Computed values

- F-terminated Ge(100)-(2×1) (one F per dimer atom), etch step (*Ge)2GeF2 + H2O(g) → (*Ge)GeF2(OH) + *GeH (H2O breaking the Ge-Ge back bond; once the site has reacted with 1 F2), simulation box with 1.28 nm² in-plane area: transition-state theory on r²SCAN+rVV10 (remark: this method missed its lab check on barriers) log10 of the rate of crossing the barrier in s⁻¹ (from the gas at 1 Torr, per free site, 250 °C) -4.2, log10 of the rate of crossing the barrier in s⁻¹ (from the gas at 1 Torr, per free site, 600 °C) -1.6, log10 of the rate constant of crossing the barrier in s⁻¹ (from the adsorbed state, 25 °C) -10.4, log10 of the rate constant of crossing the barrier in s⁻¹ (from the adsorbed state, 250 °C) -0.6, log10 of the rate constant of crossing the barrier in s⁻¹ (from the adsorbed state, 600 °C) 4.6
- α-cristobalite SiO2(101) with 4.9 single silanols per nm², reaction O-Si(OMe)3* + H2O → O-Si(OH)(OMe)2* + MeOH (co-reactant's ligand exchange; following O-H* + Si(OMe)4 → O-Si(OMe)3* + MeOH; the grafted Si is bonded to one O of the surface), 1.63 nm² cell: transition-state theory on RPBE//r²SCAN+rVV10 (remark: r2SCAN+rVV10 missed its lab check on barriers; a higher saddle may lie on the way) log10 of the rate of crossing the barrier in s⁻¹ (from the gas at 1 Torr, per free site, 100 °C) -16.5, log10 of the rate of crossing the barrier in s⁻¹ (from the gas at 1 Torr, per free site, 200 °C) -13.0, log10 of the rate of crossing the barrier in s⁻¹ (from the gas at 1 Torr, per free site, 300 °C) -10.8, log10 of the rate of crossing the barrier in s⁻¹ (from the gas at 1 Torr, per free site, 400 °C) -9.2, log10 of the rate constant of crossing the barrier in s⁻¹ (from the adsorbed state, 100 °C) -9.9, log10 of the rate constant of crossing the barrier in s⁻¹ (from the adsorbed state, 200 °C) -5.6